DFT results

We ran HSE06 on Mg4ZrN4 (P-1) and found that its net magnetization is 0.00 μB per atom.

When NaCu3TiSe4 (#215) is calculated with HSE06, the net magnetization is 0.00 μB per atom.

We ran r²SCAN on Mg2Zn3Ga (#194) and found that its net magnetization is 0.00 μB per atom.

We ran r²SCAN on Ba2LaGaTe3Se2 (#46) and found that its net magnetization is 0.00 μB per atom.